At the PBEsol ΔSCF on r2SCAN geometries level, the complex formed by a carbon interstitial and substitutional titanium on the silicon site in 4H-SiC (P63mc) (4H polytype, charge 0, on the Si site with 4 C at 1.88 to 1.89 Å and the C site with 4 Si at 1.89 Å, atom: Ti with 6 C at 2.01 to 2.80 Å, part of the defect) (remark: such values missed their lab check, which had only other elements) shows a Ti 2p core-level shift with respect to Ti_Si in the 0 charge state of -0.84 eV.
According to PBEsol ΔSCF on r2SCAN geometries, substitutional zinc on the titanium site in anatase TiO2 (charge 0, atom: Ti with 6 O at 1.78 to 2.04 Å, 3.2 Å from the defect) (remark: such values missed their lab check, which had only other elements; metastable, as the same atoms form a lower defect) has a ΔBE(Ti 2p) vs. defect-free bulk of -0.33 eV.
At the r2SCAN ΔSCF level, a Ti atom (bonded to 1 H at 1.76 Å and 5 N at 2.03 to 2.15 Å; bonded to the added H; in the electrode's outer plane) at interstitial H (1.6 Å into the amorphous HfO2 from the electrode's outer plane) in a stack of amorphous HfO2 film with TiN(001) top and bottom electrodes (remark: atoms' shifts narrowly missed their lab check; one small model of the interface; the stack has a lower, rebuilt form; includes a wider rearrangement of the stack; atoms move off their sites) shows a change in the same atom's Ti 2p binding energy on introducing the defect of -0.27 eV.